Simulation summary

rVV10 run on Hf2RuNi (#225), (110) surface, 4.5 Å thick film finished: work function Φ = 4.03 eV
LDA run on WSSe (#164), 2D sheet, number of layers: 1 (remark: doubtful) finished: ionization energy = 5.74 eV
PBEsol run on Mg2CdPbF8 (I4/mmm) (remark: doubtful: the cell and its end members may not have kept one structure) finished: energy relative to the composition-weighted average of MgCdF4 and MgPbF4 in their P4/mmm forms = 11.72 meV/atom
LDA run on M'-yttrium tantalate, neutral tantalum monovacancy, 24-atom cell, chemical potentials of the pure elements (remark: doubtful: it includes the strain energy of another functional's geometry) finished: defect formation energy = 18.51 eV
HSE06@PBE run on Ta2O5 (Pmmn), (010) surface, 19.5 Å film finished: EA = 4.02 eV; vs expt.: Ta2O5 (phase not stated): electron affinity = 3.3 eV
LDA run on Mg2GaVP4 (I-4), neutral Ga-on-V antisite, 32-atom cell, from the pure elements (remark: doubtful: it includes the strain energy of another functional's geometry) finished: defect formation energy = 0.83 eV
PBE run on Zr3CN (#161) (remark: doubtful: it includes the strain energy of another functional's geometry) finished: E_f = -1.09 eV per atom
PBE run on PbCdTe2 (#166), (11-20) surface, 6.7 Å thick film finished: E_surf = 0.33 J/m²
PBE run on Al3N2As (#44), (100) surface, 4.9 Å thick film finished: E_surf = 1.12 J/m²
PET-OMAD-S (machine-learned potential) run on TaNbN2 (P-6m2), (11-20) surface, 7.4 Å film finished: E_surf = 2.95 J/m²
PBE run on Ge2SiN4 (Pm), neutral N vacancy (site 8 of 8), 42-atom cell finished: average displacement of first-nearest-neighbor atoms away from the defect site = -0.060 Å, maximum atomic displacement in the host lattice = 0.329 Å
PBEsol run on NbMo (P2/m) finished: average volume per atom = 16.3 Å³ per atom
optB86b-vdW run on Zr6CuBi2 (#189), zirconium-site hafnium (11-fold site), x_Hf = 16.7% finished: DOS within ~0.4 eV of E_F = 0.800 states/eV per atom
PBE run on Ta2NbRu3 (#123) finished: DOS within ~0.2 eV of E_F = 0.744 states/eV per atom
HSE06 run on GeSi5N8 (I-4), neutral Si vacancy (site 2 of 2), 28-atom cell finished: theoretical largest energy gap near the Fermi level = 2.604 eV, theoretical energy gap between occupied and unoccupied states = 1.350 eV, net μ_spin per cell = 4 μB, maximum local spin moment = 0.512 μB
PET-OMat-S (machine-learned potential) run on YIn2GaO6 (#146), neutral gallium-on-yttrium antisite, 40-atom cell, chemical potentials of the pure elements finished: defect formation energy = 4.92 eV